First-principles data

SnSi5C4Ge2 [P3m1, No. 156] by r2SCAN -> density of states within about 0.4 eV of the Fermi level 0.114 states/eV per atom
Li2RhGa [F-43m, No. 216], Au dopant on a Rh site (AuRh), substitution level 1/8 by SCAN -> density of states within about 0.4 eV of the Fermi level 0.330 states/eV per atom
TaWS3Te [P3m1, No. 156], neutral W vacancy (VW), periodic cell with 24 atoms by r²SCAN+rVV10 (remark: doubtful) -> density of states within about 0.4 eV of the Fermi level 0.533 states/eV per atom
TaMoSe4 [Cm, No. 8], neutral Mo vacancy (VMo), periodic cell with 36 atoms by rVV10 -> density of states within about 0.4 eV of the Fermi level 0.470 states/eV per atom
R8 Ge [R-3] by GFN1-xTB (tight binding) -> density of states within about 0.4 eV of the Fermi level 0.144 states/eV per atom
SnWTe4 [P-6m2, No. 187], In dopant on a Sn site (InSn), substitution level 1/4 by optB88-vdW -> density of states within about 0.4 eV of the Fermi level 0.405 states/eV per atom
PdNb2Se3S3, freestanding sheet by PBEsol -> density of states within about 0.4 eV of the Fermi level 0.199 states/eV per atom, energy of mixing from PdNb2S6 and PdNb2Se6 as such sheets -3.801 meV/atom
PtTe2 [P-3m1], neutral Te-on-Pt antisite, 27-atom cell by PBE -> density of states within about 0.4 eV of the Fermi level 0.426 states/eV per atom